compound & system & method & remark & Δ_rH(298 K) [eV] \\
\hline
reaction TiCpCl3(g) + 15 AlH(CH3)2(g) → Al3Ti(s) + AlCp(g) + 10 Al(CH3)3(g) + AlCl3(g) + 15/2 H2(g) & - & CCSD(T) with measured sublimation enthalpies and rev-vdW-DF2's formation energy of the solid & - & -5.98 \\
conversion of gaseous W(CH3)6 + NH3 into solid W and gaseous HCN + 5 CH4 & - & ωB97M(2) with measured sublimation enthalpies & the same calculation in ωB97M-V missed its lab check & -4.44 \\
the reaction MoO2(acac)2(g) + 3 Si2H6(g) → Mo(s) + 2 CH2CCHCCH(g) + 6 SiO(g) + 12 H2(g) & acac: acetylacetonate & ωB97M-V with measured sublimation enthalpies & this method missed its lab check & 13.41 \\
the reaction Co(EtCp)2(g) + 4 chd(g) → Co(s) + 19/3 C6H6(g) + 6 H2(g) & chd: 1,3-cyclohexadiene & ωB97M-V with measured sublimation enthalpies & this method missed its lab check & -1.19 \\
reaction MoH2Cp2(g) + 3 SiH2I2(g) → MoSi2(s) + SiI2(g) + 5 C2H2(g) + 2 H2(g) + 4 HI(g) & - & CCSD(T) with measured sublimation enthalpies and rev-vdW-DF2's formation energy of the solid & - & 11.08 \\
the reaction Pt(acac)2(g) + 2 Al(CH3)3(g) → Pt(s) + 2 Al(acac)(CH3)2(g) + 1/2 C2H4(g) + CH4(g) & acac: acetylacetonate & ωB97M(2) with measured sublimation enthalpies & the same calculation in ωB97M-V missed its lab check & -5.90 \\
formation of solid Ti5Si3 via 5 Ti(CH3CH(CH3)O)4(g) + 3 SiH3N(CH3)2(g) → Ti5Si3(s) + 20 CH3C(CH3)O(g) + 3 CH3NCH2(g) + 16 H2(g) & - & ωB97M(2) with measured sublimation enthalpies and rev-vdW-DF2's formation energy of the solid & the same calculation in ωB97M-V missed its lab check & 29.68 \\
reaction Ni(Me-amd)2(g) + 2 N2H4(g) → Ni(s) + 8 HCN(g) + 9 H2(g) & Me-amd: N,N'-dimethylacetamidinate & CCSD(T) with measured sublimation enthalpies & - & 7.63 \\
reaction Al(CH3CH(CH2)CH3)3(g) + NiCp(NO)(g) → NiAl(s) + 4/5 CpH(g) + CH3CH(CH3)CH3(g) + 2 CH3C(CH2)CH3(g) + CO(g) + 3/5 H2(g) + 1/2 N2(g) & - & ωB97M-V with measured sublimation enthalpies and rev-vdW-DF2's formation energy of the solid & this method missed its lab check & -3.37 \\
the reaction TiCpCl3(g) + 7/4 Si2H6(g) → TiSi2(s) + 3/2 SiCl2(g) + 5/2 C2H2(g) + 21/4 H2(g) & - & ωB97M(2) with measured sublimation enthalpies and rev-vdW-DF2's formation energy of the solid & the same calculation in ωB97M-V missed its lab check & 6.70 \\
the reaction Ru(CH3)Cp(CO)2(g) + 2 HCHO(g) → Ru(s) + 3 C2H2(g) + 4 CO(g) + 3 H2(g) & - & CCSD(T) with measured sublimation enthalpies & - & 6.91 \\
conversion of Ni(PF3)4(g) + 2 SiH2I2(g) into NiSi(s) + SiI4(g) + 4 PF3(g) + 2 H2(g) & - & CCSD(T) with measured sublimation enthalpies and rev-vdW-DF2's formation energy of the solid & - & 0.60 \\